TiTaRu$_{2}$ (110) (space group P4/mmm) (6.5 Å thin film) was studied in DFT-PBEsol, where its vacuum work function equals 4.68 eV.

Within DFT-PBEsol, B2 MgSc (110) (10.1 Å thin film) is found to have a vacuum work function of 3.78 eV.

TaW (010) (space group Cmmm) (13.9 Å thin film) was studied in DFT-PBE, where its vacuum work function equals 4.76 eV.

Within DFT-PBE, a 2D sheet of Hf$_{3}$TaSSe$_{7}$ (space group Cm) (1L nanosheet) is found to have a vacuum work function of 4.97 eV.

Within DFT-PBEsol, HfPtSi (001) (space group Pnma) (15.0 Å thin film) is found to have a vacuum work function of 4.24 eV.

Within DFT-PBE, the (110) surface of MgZnSe2 (space group P4/mmm) (13.6 Å film) (remark: doubtful: the k-mesh, or the interpolation on it, may be too coarse) is found to have a vacuum work function of 5.01 eV.

Within AM05, TaP$_{4}$ (101) (space group P4/mmm) (5.4 Å thin film) is found to have a vacuum work function of 4.65 eV.

Ta$_{2}$NbSi$_{6}$ (001) (space group C222) (6.6 Å thin film) was studied in DFT-PBE, where its vacuum work function equals 4.22 eV.

Hf$_{4}$CN (010) (space group Cmmm) (11.4 Å thin film) was studied in DFT-PBE, where its vacuum work function equals 3.47 eV.

Within DFT-r2SCAN, NiCu$_{4}$ (100) (space group C2/m) (7.1 Å thin film) is found to have a vacuum work function of 4.62 eV.

The (100) surface of PdNiGeSi (space group Pmn21) (5.2 Å film) was studied in DFT-PBEsol, where its vacuum work function equals 4.52 eV.

B substituting for C in a sheet of C (12.5% B) was studied in DFT-PBE, where its vacuum work function equals 5.42 eV.